Simulation summary

Formula	Space group	System	Theory	Remark	Result
HfZrCo2As2	P-4m2	-	revPBE0	-	volume per atom 16 Å³/atom
ScAg2Zn	No. 225	-	optB88-vdW	-	density of states N(E) averaged over approximately EF ± 0.2 eV 0.668 states/eV per atom; average band velocity magnitude at EF 4.964 10⁵ m/s; arithmetic mean of the Voigt and Reuss shear moduli 27.19 GPa; VRH-averaged elastic modulus E 74.82 GPa; elastic stiffness coefficient c11 117.0 GPa; elastic stiffness coefficient c12 92.30 GPa
ScRu2RhB2	Cmmm	-	PET-OMat-S (machine-learned potential)	-	volume per atom 13 Å³/atom
VGeSb	I4mm	-	PET-OMAD-S (machine-learned potential)	-	elastic stiffness coefficient c44 78.51 GPa; Poisson's ratio (Voigt–Reuss–Hill average) 0.227; vL (polycrystal) 5.166 km s⁻¹; isotropic aggregate VS 3.069 km s⁻¹; Debye temperature from elastic wave velocities 394.9 K
Sn7GeAs8Se8	No. 3	-	r²SCAN+D3(BJ)	doubtful	CBM effective mass 0.43 m₀
TiSn3S3Se5	No. 156	uniaxial [1-100] strain of +0.8%	HISS	doubtful: the cells may differ in a second way, such as a distortion that only some of them made, so their differences needn't come from the stated change	theoretical band gap 1.2 eV
YRhZn	No. 63	-	r²SCAN+SOC	-	heat of formation -0.7 eV atom⁻¹
MgZn2SSe2	No. 156	-	PET-OMat-S (machine-learned potential)	-	volume per atom 19 Å³/atom
Ca6ZrSe8	No. 225	biaxially strained by -2.25% in the (001) plane, cell otherwise fixed	hybrid DFT (HSE06)	without LO-TO splitting	highest Γ-point phonon frequency 276 cm^-1
MgCdZn2S3Se	No. 8	-	LMBJ	-	theoretical band gap 3.2 eV
InHgBi2Sb2	No. 6	-	DFT (r2SCAN)	-	volume per atom 31 Å³/atom
Ti4SnGeAs2Te4	No. 121	-	BEEF-vdW	-	density of states N(E) averaged over approximately EF ± 0.4 eV 0.619 states/eV per atom
La3CaMg2	P4/mmm	-	vdW-DF3-opt1	-	density of states N(E) averaged over approximately EF ± 0.2 eV 0.941 states/eV per atom
Zr3CuZn2	P4mm	-	DFT (PBEsol)	-	lowest optical phonon frequency at Γ (imaginary shown as negative) 82.61 cm^-1; basal-plane resistivity due to electron-phonon scattering at 300 K 51.84 micro-ohm cm; c-axis electron-phonon resistivity at 300 K 61.17 micro-ohm cm; dimensionless electron–phonon coupling λel-ph 0.621; electronic mean free path at T = 300 K 3.581 nm
Ag2CdGeS2Te2	No. 42	-	DFT (PBEsol)	-	volume per atom 26 Å³/atom
Ni4Se3O	No. 121	-	PET-MAD-S 1.6 (machine-learned potential)	-	highest Γ-point phonon frequency of the simulation cell 444.5 cm^-1